First-principles data

According to DFT-r2SCAN, SrNi2Cu (space group R3m, no. 160) has a volume-normalised absorption cross-section of a small spherical particle in water over 400–700 nm of 17 μm²/μm³ and a volume-normalised absorption cross-section of a small spherical particle in water over 700–1350 nm of 5.7 μm²/μm³. At the DFT-r2SCAN level, Sc2Pt9Sb (space group P4/mmm, no. 123) shows a volume-normalised absorption cross-section of a small spherical particle in water over 400–700 nm of 8.3 μm²/μm³ and a volume-normalised absorption cross-section of a small spherical particle in water over 700–1350 nm of 3.4 μm²/μm³. At the DFT-r2SCAN level, BaAg5Sn2 (space group Immm, no. 71) shows a volume-normalised absorption cross-section of a small spherical particle in water over 400–700 nm of 27 μm²/μm³ and a volume-normalised absorption cross-section of a small spherical particle in water over 700–1350 nm of 6.1 μm²/μm³. According to DFT-r2SCAN, Ba2Ag2Au (space group C2/m, no. 12) has a volume-normalised absorption cross-section of a small spherical particle in water over 400–700 nm of 36 μm²/μm³ and a volume-normalised absorption cross-section of a small spherical particle in water over 700–1350 nm of 8.1 μm²/μm³. At the DFT-r2SCAN level, CaPtCuSi2 (space group I-4m2) shows a volume-normalised absorption cross-section of a small spherical particle in water over 400–700 nm of 26 μm²/μm³ and a volume-normalised absorption cross-section of a small spherical particle in water over 700–1350 nm of 6.2 μm²/μm³. According to r²SCAN+rVV10, TaTe4 (space group P4/mcc, no. 124) has a volume-normalised absorption cross-section of a small spherical particle in water over 400–700 nm of 10 μm²/μm³ and a volume-normalised absorption cross-section of a small spherical particle in water over 700–1350 nm of 3.9 μm²/μm³. At the DFT-r2SCAN level, CoIr3 (space group R-3m, no. 166) shows a volume-normalised absorption cross-section of a small spherical particle in water over 400–700 nm of 8.7 μm²/μm³ and a volume-normalised absorption cross-section of a small spherical particle in water over 700–1350 nm of 1.8 μm²/μm³. According to DFT-r2SCAN, CaGaP (space group Pnma) has a volume-normalised absorption cross-section of a small spherical particle in water over 400–700 nm of 7.8 μm²/μm³ and a volume-normalised absorption cross-section of a small spherical particle in water over 700–1350 nm of 4.6 μm²/μm³. At the DFT-r2SCAN level, Pd9ZnBi2 (space group P4/mmm, no. 123) shows a volume-normalised absorption cross-section of a small spherical particle in water over 400–700 nm of 12 μm²/μm³ and a volume-normalised absorption cross-section of a small spherical particle in water over 700–1350 nm of 2.8 μm²/μm³. At the r²SCAN+rVV10 level, Y6SnSi2Te3 (space group C2/m, no. 12) shows a volume-normalised absorption cross-section of a small spherical particle in water over 400–700 nm of 15 μm²/μm³ and a volume-normalised absorption cross-section of a small spherical particle in water over 700–1350 nm of 6.1 μm²/μm³. According to DFT-r2SCAN, HfZn2Ga2 (space group Cmcm, no. 63) has a volume-normalised absorption cross-section of a small spherical particle in water over 400–700 nm of 11 μm²/μm³ and a volume-normalised absorption cross-section of a small spherical particle in water over 700–1350 nm of 4.9 μm²/μm³. At the DFT-r2SCAN level, Ca2Cu7Al3 (space group P2/m) shows a volume-normalised absorption cross-section of a small spherical particle in water over 400–700 nm of 30 μm²/μm³ and a volume-normalised absorption cross-section of a small spherical particle in water over 700–1350 nm of 2.7 μm²/μm³. At the DFT-r2SCAN level, YbRhIn4 (space group Pmma, no. 51) shows a volume-normalised absorption cross-section of a small spherical particle in water over 400–700 nm of 12 μm²/μm³ and a volume-normalised absorption cross-section of a small spherical particle in water over 700–1350 nm of 3.4 μm²/μm³. According to DFT-r2SCAN, La2Ni4AgSn3 (space group P-4m2, no. 115) has a volume-normalised absorption cross-section of a small spherical particle in water over 400–700 nm of 22 μm²/μm³ and a volume-normalised absorption cross-section of a small spherical particle in water over 700–1350 nm of 6.9 μm²/μm³. According to DFT-r2SCAN, La2RhAgZn (space group P21/m, no. 11) has a volume-normalised absorption cross-section of a small spherical particle in water over 400–700 nm of 18 μm²/μm³ and a volume-normalised absorption cross-section of a small spherical particle in water over 700–1350 nm of 5.9 μm²/μm³. At the DFT-r2SCAN level, LaPt2B (space group P6222) shows a volume-normalised absorption cross-section of a small spherical particle in water over 400–700 nm of 15 μm²/μm³ and a volume-normalised absorption cross-section of a small spherical particle in water over 700–1350 nm of 4.9 μm²/μm³. According to DFT-r2SCAN, Ca2Pt6Sb (space group C2/m) has a volume-normalised absorption cross-section of a small spherical particle in water over 400–700 nm of 18 μm²/μm³ and a volume-normalised absorption cross-section of a small spherical particle in water over 700–1350 nm of 4.3 μm²/μm³. At the r²SCAN+rVV10 level, CaAuBi2 (space group P4/nmm, no. 129) shows a volume-normalised absorption cross-section of a small spherical particle in water over 400–700 nm of 18 μm²/μm³ and a volume-normalised absorption cross-section of a small spherical particle in water over 700–1350 nm of 4.9 μm²/μm³. According to DFT-r2SCAN, Zr4Nb3 (space group P21/m, no. 11) has a volume-normalised absorption cross-section of a small spherical particle in water over 400–700 nm of 16 μm²/μm³ and a volume-normalised absorption cross-section of a small spherical particle in water over 700–1350 nm of 3.6 μm²/μm³. At the DFT-r2SCAN level, MnAu2 (space group I4/mmm) shows a volume-normalised absorption cross-section of a small spherical particle in water over 400–700 nm of 25 μm²/μm³ and a volume-normalised absorption cross-section of a small spherical particle in water over 700–1350 nm of 7.0 μm²/μm³. According to DFT-r2SCAN, TbPtP (space group P-6m2, no. 187) has a volume-normalised absorption cross-section of a small spherical particle in water over 400–700 nm of 17 μm²/μm³ and a volume-normalised absorption cross-section of a small spherical particle in water over 700–1350 nm of 7.9 μm²/μm³. At the DFT-r2SCAN level, Ca2Zn3Al5 (space group P-4m2, no. 115) shows a volume-normalised absorption cross-section of a small spherical particle in water over 400–700 nm of 11 μm²/μm³ and a volume-normalised absorption cross-section of a small spherical particle in water over 700–1350 nm of 4.9 μm²/μm³. At the DFT-r2SCAN level, BaNi3As2 (space group C2/m, no. 12) shows a volume-normalised absorption cross-section of a small spherical particle in water over 400–700 nm of 24 μm²/μm³ and a volume-normalised absorption cross-section of a small spherical particle in water over 700–1350 nm of 8.7 μm²/μm³. At the DFT-r2SCAN level, ThCr2Si2-type SmCo2Si2 shows a volume-normalised absorption cross-section of a small spherical particle in water over 400–700 nm of 17 μm²/μm³ and a volume-normalised absorption cross-section of a small spherical particle in water over 700–1350 nm of 7.8 μm²/μm³.